Computed values

[rev-vdW-DF2//r²SCAN+rVV10] clean Cu(111) surface, (cyclopentadienyl)tris(dimethylamido)hafnium adsorbed on a full inhibitor layer of octylphosphonic acid (bound by OctPO3H2 → PC8H18O3* + ½ H2; 5.4 per nm²), A = 1.48 nm² per cell (remark: not checked against measurements): E_ads of the molecule (negative = bound) = -0.51 eV
[r²SCAN+rVV10] amorphous HfO2 with 6.7 OH per nm², GaCl3 adsorbed on a full inhibitor layer of aniline (bound by aniline + OH* → C6H6N* + H2O; 4.2 per nm²), 1.19 nm² cell (remark: one patch of a glass that a learned potential made): d(Ga_mol···C_inh), shortest = 2.19 Å, vertical position of the precursor's Ga atom relative to the topmost non-hydrogen atom of the unperturbed layer, positive above = 1.1 Å, Bader charge of the adsorbate = -0.26 e
[transition-state theory on r²SCAN+rVV10] bare (100) face of TiN, reaction Mo(MeCp)(CO)2(NO) → O* + C8H7MoNO2* (Mo(MeCp)(CO)2(NO) = dicarbonyl(methylcyclopentadienyl)(nitrosyl)molybdenum) at a full inhibitor layer of aniline (bound by aniline → C6H6N* + ½ H2; 4.5 per nm²), 10 Pa gas pressure, 1.78 nm² cell (remark: not checked against measurements; from a constrained structure, not a true saddle; its electronic state is in doubt; with estimated vibrations): kB T² d ln k/dT for the reaction from the adsorbed state at 250 °C = 3.38 eV, log10 of the attempt frequency for reaction from the adsorbed state in s⁻¹ at 250 °C = 10.5, log10 of the rate constant from the adsorbed state in s⁻¹ at 250 °C = -22.1
[ωB97M-V//r²SCAN+rVV10] amorphous Ta2O5 at an OH density of 4.7 per nm² on which Mo(C6H6)2 has bound as O-Mo(C6H6)(C6H6·H)* by taking H from a surface O-H*, reaction Mo(C6H6)(C6H6·H)* + H2 → MoH(C6H6)(C6H6·H)* + H* (with that H on an atom that held the fragment), A = 1.27 nm² per cell (remark: not checked against measurements; a lower path may exist; one patch of a glass that a learned potential made; the slab has a lower form): energy barrier with respect to the adsorbed state = 1.24 eV, apparent activation energy relative to the separated reactants = 1.15 eV